First-principles data

HSE gives the (001) surface of LuPO4 (I41/a) (5.5 Å film) a theoretical direct gap E_g,dir of 6.410 eV. Experimentally, bulk LuPO4 (I41/amd) has a band gap of 8.27 eV (approximate value).
GGA-PBEsol predicts that cubic TiCoNiZn (F4̄3m) has a lowest q = 0 optical phonon frequency ν_opt (minus sign if imaginary) of 190.8 cm⁻¹.
r²SCAN gives the (100) surface of SrTaIr2Al (I-4m2) (8.4 Å film) a mean NN distance of 2.628 Å, a film thickness measured between the outermost atomic centers of 6.589 Å and a minimum interatomic distance of 2.456 Å.
HSE06+D3 predicts that a free-standing 2D crystal of rhombohedral Na₂HfI₆ (R3̄) (1 layer) has a theoretical electronic band gap of 3.43 eV.
HSE predicts that monoclinic Sr₂Pt₂GaAl (C2/c) has an electronic DOS in a window of about ±0.4 eV centered on the Fermi energy of 0.477 states/eV per atom.
GGA-PBEsol predicts that the (11-20) surface of La2RuSi (R3m) (8.4 Å film) has a specific surface energy of 1.04 J/m^2.
HSE predicts that tetragonal Cu₂MnSiS₄ (100) (I4̄2m) (13.2 Å film) has a net magnetic moment μ of 0.62 μ_B/atom.
rev-vdW-DF2 predicts that tetragonal RhSn₂ (101) (I4/mcm) (8.5 Å film) (remark: doubtful: it includes the strain energy of another functional's geometry) has a specific surface energy of 1.01 J/m^2.